First-principles data

When an O atom (neighbours In at 2.08 Å (which has 6 O), In at 2.14 Å (5 O), In at 2.15 Å (5 O), In at 2.63 Å (5 O); 2.65 Å from the defect) at an O vacancy (charge 0; the missing O was bonded to 3 In; nearest metals In at 1.8 Å, In at 1.8 Å, In at 2.1 Å, Ga at 3.6 Å and Zn at 3.7 Å) in amorphous In-Ga-Zn oxide (In:Ga:Zn = 3:1:2) is calculated with r²SCAN (remark: such values missed their lab check; a learned potential made the glass), the quadrupole coupling C_Q of ¹⁷O is 3.51 MHz and the field-gradient asymmetry η is 0.42.
We ran LAK on r²SCAN geometries on an O atom (bonded to 2 Ga and 1 Zn; 2.18 Å from the defect) at interstitial H (charge +1; as a hydroxyl; nearest metals Zn at 2.4 Å, In at 2.7 Å, Zn at 2.9 Å, Ga at 3.0 Å and Zn at 3.0 Å) in amorphous InGaZnO4 quenched at 3 K/ps (remark: such values missed their lab check; a learned potential made the glass; includes a lasting rearrangement of the glass) and found that its quadrupole coupling C_Q of ¹⁷O is -4.41 MHz.
When an O atom (bonded to 2 In and 1 Ga; to 2 In, 1 Ga and 1 Zn without the defect; 2.61 Å from the defect) at an O vacancy holding one H (charge -1; as H on metal; the missing O was bonded to 2 In, 1 Ga and 1 Zn; nearest metals Zn at 1.8 Å, In at 1.8 Å, Zn at 2.5 Å, In at 2.7 Å and In at 3.5 Å) in amorphous In-Ga-Zn oxide (In:Ga:Zn = 4:1:1) is calculated with r²SCAN (remark: such values missed their lab check; a learned potential made the glass; it may ionize in a larger cell; metals trap two of the electrons, and in HSE06 such forms are almost never as stable as charge +1), the quadrupole coupling C_Q of ¹⁷O is 4.85 MHz and the field-gradient asymmetry η is 0.74.
When an O atom (bonded to 4 In; 2.70 Å from the defect) at interstitial H (charge -1; as a hydroxyl; nearest metals In at 2.4 Å, In at 2.5 Å, In at 2.5 Å, In at 2.6 Å and In at 3.1 Å) in amorphous oxide with a metal composition of In:Ga:Zn = 10:1:1 is calculated with LAK on r²SCAN geometries (remark: such values missed their lab check; a learned potential made the glass; it may ionize in a larger cell; metals trap two of the electrons, and in HSE06 such forms are almost never as stable as charge +1; includes a lasting rearrangement of the glass), the quadrupole coupling C_Q of ¹⁷O is 1.86 MHz.
We ran HSE06 on r²SCAN geometries on an O atom (bonded to 1 In, 1 Ga and 2 Zn; 3.32 Å from the defect) at an O vacancy (charge +2; the missing O was bonded to 1 In, 1 Ga and 1 Zn; nearest metals In at 2.4 Å, Zn at 2.4 Å, Ga at 3.2 Å, Ga at 3.3 Å and In at 3.4 Å) in amorphous oxide with a metal composition of In:Ga:Zn = 1:3:2 (remark: such values missed their lab check; a learned potential made the glass; includes a lasting rearrangement of the glass) and found that its quadrupole coupling C_Q of ¹⁷O is -2.77 MHz.
When an O atom (bonded to 1 In, 2 Ga and 1 Zn at 1.87 to 2.31 Å) in amorphous oxide with a metal composition of In:Ga:Zn = 2:1:1 (quenched sample no. 3, free of defects) is calculated with HSE06 on r²SCAN geometries (remark: such values missed their lab check; a learned potential made the glass; the sign means little, as η is near 1), the quadrupole coupling C_Q of ¹⁷O is 3.54 MHz.
When an O atom (bonded to 1 In and 2 Ga at 1.83 to 2.05 Å) in amorphous indium gallium oxide with an atomic In:Ga ratio of 1:1 (quenched sample no. 4, free of defects) is calculated with HSE06 on r²SCAN geometries (remark: such values missed their lab check; a learned potential made the glass), the quadrupole coupling C_Q of ¹⁷O is 6.06 MHz.
When an O atom (bonded to 3 In and 1 Ga; 3.33 Å from the defect) at an O vacancy (charge +2; the missing O was bonded to 3 In and 1 Ga; nearest metals Ga at 1.9 Å, In at 2.3 Å, In at 2.5 Å, In at 2.5 Å and In at 3.4 Å) in amorphous In-Ga oxide (In:Ga = 3:1) is calculated with LAK on r²SCAN geometries (remark: such values missed their lab check; a learned potential made the glass; includes a lasting rearrangement of the glass), the quadrupole coupling C_Q of ¹⁷O is 2.22 MHz.